Within HSE06, F substituting for Te (F_Te) in rhombohedral Bi2Te3 (space group R-3m) (Wyckoff 3a site, 6-fold coordinated by Bi, mean neighbour distance 3.27 Å) is found to have a nearest-neighbor F-Bi distance (charge state +1) of 2.50 Å, an off-center distance of the F dopant, charge state +1 of 1.22 Å, a nearest-neighbor F-Bi distance (charge state -1) of 2.53 Å and an off-center distance of the F dopant, charge state -1 of 1.35 Å.